Q: What does r2SCAN+rVV10 give for Fd-3m LuIr2(100) on I-42m Cu2HgGeS4(001) (remark: this method failed a lab check: work of separation)?
A: The work per unit area to separate the interface into two free surfaces is 2.49 J/m^2.

Q: What does r2SCAN+rVV10 with HSE06 band edges give for the MgO(100) (Fm-3m)/Bi2Te2Se(0001) (R-3m) heterojunction?
A: The valence band discontinuity ΔE_v (positive if higher in MgO) is -1.34 eV and the conduction band discontinuity ΔE_c (positive if higher in MgO) is 5.06 eV.

Q: What does r2SCAN+rVV10 give for Mg(OH)2 on SnSb2Te4?
A: The adhesion energy is 12.8 meV Å⁻², the van der Waals gap is 2.61 Å and the interface dipole is -0.191 eV.

Task: estimate the r2SCAN+rVV10 with HSE06 band edges result for the ScAlN2(010) (Pmc2_1) [wurtzite (10-10)]/Ge(110) (Fd-3m) heterojunction, fit 2.
Answer: valence band discontinuity ΔE_v (positive if higher in ScAlN2) -1.91 eV and conduction band discontinuity ΔE_c (positive if higher in ScAlN2) 1.63 eV

Q: What does r2SCAN+rVV10 with HSE06 band edges give for Cr3C2(001) (Pnma)/AgAlTe2(103) (I-42d) (remark: this method failed a lab check: a barrier's change between two metals on one substrate)?
A: The n-type Schottky barrier height is 1.05 eV and the p-type Schottky barrier height is 0.911 eV.

Task: estimate the r2SCAN+rVV10 with HSE06 band edges result for the CuAlO2(01-12) (R-3m)/CaF2(110) (Fm-3m) heterojunction.
Answer: valence band discontinuity ΔE_v (positive if higher in CuAlO2) 4.57 eV and conduction band discontinuity ΔE_c (positive if higher in CuAlO2) -1.43 eV

Q: What does r2SCAN+rVV10 give for R-3m Bi2Te2Se(0001) on Pnma Sb2S3(100)?
A: The work per unit area to separate the interface into two free surfaces is 0.216 J/m^2, the minimum distance across the interface d_min is 3.57 Å and the interface dipole is -0.0725 eV.

Q: What does r2SCAN+rVV10 with HSE06 band edges give for the MgS(100) (Fm-3m)/La2SiO5(100) (P2_1/c) heterojunction?
A: The valence band discontinuity ΔE_v (positive if higher in MgS) is 1.68 eV and the conduction band discontinuity ΔE_c (positive if higher in MgS) is -0.729 eV.

Q: What does r²SCAN give for Ag3Al/a-HfSiO4 (remark: a learned potential made the glass)?
A: The work function Φ of the detached electrode is 4.16 eV and the W_sep (unrelaxed) is 0.488 J/m^2.

Q: What does HSE06 + spin-orbit coupling give for the interface of Hg0.125Cd0.5625Mg0.3125Se0.25Te0.75 with HgMgTe (Hg content 6.25%) on a (110) CdTe substrate?
A: The conduction band discontinuity ΔE_c (positive if higher in Hg0.0625Mg0.9375Te) is 1.11 eV, the valence band discontinuity ΔE_v (positive if higher in Hg0.125Cd0.5625Mg0.3125Se0.25Te0.75) is 0.360 eV, the theoretical band gap of Hg0.125Cd0.5625Mg0.3125Se0.25Te0.75 is 1.18 eV and the theoretical band gap of Hg0.0625Mg0.9375Te is 2.65 eV.

Task: estimate the r2SCAN+rVV10 result for Fm-3m Ag(110) on Fddd Ag2SeO4(011), fit 2 (remark: this method failed a lab check: work of separation).
Answer: work per unit area to separate the interface into two free surfaces 1.34 J/m^2

Q: What does r2SCAN+rVV10 with HSE06 band edges give for TiAl3(101) (I4/mmm)/CuBSe2(110) (I-42d) (remark: this method failed a lab check: a barrier's change between two metals on one substrate)?
A: The n-type Schottky barrier height is 1.16 eV and the p-type Schottky barrier height is 1.19 eV.

Q: What does r2SCAN+rVV10 with HSE06 band edges give for Imm2 SrSi6N8(100) on P42/mnm SnO2(100)?
A: The valence band discontinuity ΔE_v (positive if higher in SrSi6N8) is 1.61 eV and the conduction band discontinuity ΔE_c (positive if higher in SrSi6N8) is 3.20 eV.

Task: estimate the r2SCAN+rVV10 result for a film of V3Sb(100) (Pm-3n) on W(100) (Im-3m).
Answer: work per unit area to separate the interface into two free surfaces 5.49 J/m^2, minimum distance across the interface d_min 2.59 Å and work function difference (V3Sb minus W) -0.796 eV

Q: What does r2SCAN+rVV10 with HSE06 band edges give for MoO2(010) (P2_1/c)/HfO2(111) (Fm-3m) (remark: this method failed a lab check: a barrier's change between two metals on one substrate)?
A: The n-type Schottky barrier height is 2.75 eV and the p-type Schottky barrier height is 2.69 eV.

Task: estimate the r2SCAN+rVV10 result for a film of Nb3Ge(100) (Pm-3n) on Bi2TeO6(010) (Cmce) (remark: this method failed a lab check: work of separation).
Answer: work per unit area to separate the interface into two free surfaces 3.74 J/m^2

Q: What does HSE06 + spin-orbit coupling give for the interface of GaSb with In0.75Ga0.25As0.75Sb0.25 on a (001) GaSb substrate?
A: The conduction band discontinuity ΔE_c (positive if higher in In0.75Ga0.25As0.75Sb0.25) is -0.805 eV, the valence band discontinuity ΔE_v (positive if higher in GaSb) is 0.326 eV, the theoretical band gap of GaSb is 0.589 eV and the theoretical band gap of In0.75Ga0.25As0.75Sb0.25 is 0.110 eV.

Task: estimate the r2SCAN+rVV10 with HSE06 band edges result for the InSb(110) (F-43m)/TiCoSb(110) (F-43m) heterojunction.
Answer: valence band discontinuity ΔE_v (positive if higher in InSb) 0.182 eV and conduction band discontinuity ΔE_c (positive if higher in InSb) -1.13 eV

Task: estimate the r2SCAN+rVV10 with HSE06 band edges result for the BaCu2O2(001) (I4_1/amd)/InP(100) (F-43m) heterojunction.
Answer: valence band discontinuity ΔE_v (positive if higher in BaCu2O2) -0.170 eV and conduction band discontinuity ΔE_c (positive if higher in BaCu2O2) 1.03 eV

Task: estimate the r2SCAN+rVV10 result for Pm-3n V3Si(100) on Fddd TiSi2(111).
Answer: work per unit area to separate the interface into two free surfaces 3.97 J/m^2, minimum distance across the interface d_min 2.33 Å and work function difference (V3Si minus TiSi2) -0.777 eV

Task: estimate the r²SCAN result for AuHf/a-HfO2 (remark: a learned potential made the glass; this method failed a lab check: effective work function on HfO₂).
Answer: Φ_m,eff 3.59 eV

Task: estimate the r2SCAN+rVV10 result for a film of C(110) (Fd-3m) on FeGa3(101) (P4_2/mnm).
Answer: minimum distance across the interface d_min 1.96 Å

Q: What does r2SCAN+rVV10 give for P4/nmm LaOBr(001) on R-3m KNdTe2(10-14)?
A: The work per unit area to separate the interface into two free surfaces is 0.247 J/m^2, the minimum distance across the interface d_min is 3.38 Å and the interface dipole is -0.0476 eV.

Q: What does r2SCAN+rVV10 give for a film of InSe(0001) (P-6m2) on Ca4Bi2O(001) (I4/mmm)?
A: The work per unit area to separate the interface into two free surfaces is 0.346 J/m^2, the minimum distance across the interface d_min is 3.34 Å and the interface dipole is 0.376 eV.